[GGA-PBEsol] WMo₂Cr (110) [P4mm], 4.3 Å film: electronic density of states near the Fermi level (within about 0.2 eV) = 1.157 states/eV per atom
[GGA-PBEsol] LaCeInGe2 [Cmmm]: ρ_calc = 7.369 g/cm^3, nearest-neighbor distance averaged over all atoms = 2.827 angstrom, lattice parameter along the a axis = 10.44 angstrom, cell parameter along the b axis = 10.66 angstrom, c = 4.364 angstrom, mean nearest-neighbour (NN) distance of lanthanum for a coordination number of 15 = 3.477 angstrom
[PET-OMAD-S (machine-learned potential)] Nb₈W [I4/mmm]: enthalpy of formation = -0.01 eV per atom
[MACE-MPA-0+D3(BJ) (machine-learned potential)] SrCuBiS₃ [P2₁/m] (remark: without LO-TO splitting): maximum zone-center phonon frequency (no LO-TO splitting) = 275 1/cm
[N12] Sr4Hf3TiO12 [P-1], F substituting for O (site 5 of 6), 1 in 24 (remark: doubtful: it includes the strain energy of another functional's geometry): substitution energy = 0.15 eV
[r²SCAN+rVV10] KFeMo₂O₈ [P3̄m1], neutral O vacancy (1-fold site), 36-atom cell: calculated largest energy gap near the Fermi level = 1.615 eV, calculated energy gap between occupied and unoccupied states = 0.000 eV
[optPBE-vdW] MnAgZn (110) [P4/nmm], 3.9 Å film (remark: doubtful: it includes the strain energy of another functional's geometry): surface energy σ = 1.43 J/m^2
[HSE] NiFe (101) [I4₁/amd], 12.5 Å film: calculated VBM–CBM gap = 0.00 eV
[HSE] SrPb₂F₆ [Immm], neutral Sr self-interstitial, 36-atom cell: calculated largest energy gap near the Fermi level = 3.081 eV, calculated energy gap between occupied and unoccupied states = 2.038 eV
[GGA-PBEsol] NiTa₂Se₆ [C2/m], two-dimensional (2D) nanosheet, 2 layers: workfunction = 5.30 eV
[HSE] RbNaCdO₂ (001) [C2/c], 4.8 Å film: calculated min. direct gap = 2.362 eV
[optB88-vdW] Zr₃CuAl₃Si₂ (101̄0) [P6̄2m], 5.8 Å film: electronic density of states near the Fermi level (within about 0.2 eV) = 0.692 states/eV per atom